Calculated properties

binary-encounter-Bethe (BEB) theory on G0W0 levels//ωB97X-D3(BJ) predicts that gaseous Hdmae (name: 2-dimethylaminoethanol) (remark: not checked against measurements) has an electron ionization (EI) cross-section peak energy of 78 eV.

binary-encounter-Bethe (BEB) theory on G0W0 levels//ωB97X-D3(BJ) predicts that gaseous In(O)Me (name: methyloxoindium) (remark: not checked against measurements) has an electron ionization (EI) cross-section peak energy of 80 eV.

binary-encounter-Bethe (BEB) theory on G0W0 levels//ωB97X-D3(BJ) gives gaseous dmap (name: 1-dimethylamino-2-propoxyl radical) (remark: not checked against measurements) an electron ionization (EI) cross-section peak energy of 77 eV.

binary-encounter-Bethe (BEB) theory on Hartree-Fock orbitals with an ωB97M-V threshold predicts that gaseous TeCl(NiPr2) (name: chloro(diisopropylamido)tellurium) (remark: not checked against measurements) has an electron ionization (EI) cross-section peak energy of 71 eV.

binary-encounter-Bethe (BEB) theory on G0W0 levels//ωB97X-D3(BJ) predicts that gaseous AsCl2(NEtMe) (name: dichloro(ethylmethylamino)arsine) (remark: not checked against measurements) has an electron ionization (EI) cross-section peak energy of 70 eV.

binary-encounter-Bethe (BEB) theory on G0W0 levels//ωB97X-D3(BJ) gives gaseous GeH2Br (name: bromogermyl radical) (remark: not checked against measurements) an electron ionization (EI) cross-section peak energy of 56 eV.

binary-encounter-Bethe (BEB) theory on G0W0 levels//ωB97X-D3(BJ) gives gaseous AlH(OMe)2 (name: hydridodimethoxoaluminium) (remark: not checked against measurements) an electron ionization (EI) cross-section peak energy of 78 eV.

binary-encounter-Bethe (BEB) theory on G0W0 levels//ωB97X-D3(BJ) predicts that gaseous SiH3(NsBu2) (name: (di-sec-butylamino)silane (DSBAS)) (remark: not checked against measurements) has an electron ionization (EI) cross-section peak energy of 71 eV.

binary-encounter-Bethe (BEB) theory on G0W0 levels//ωB97X-D3(BJ) predicts that gaseous AlF3(py) (name: trifluoro(pyridine)aluminium) (remark: not checked against measurements) has an electron ionization (EI) cross-section peak energy of 90 eV.

binary-encounter-Bethe (BEB) theory on G0W0 levels//ωB97X-D3(BJ) gives gaseous BiI2 (name: bismuth diiodide) (remark: not checked against measurements) an electron ionization (EI) cross-section peak energy of 50 eV.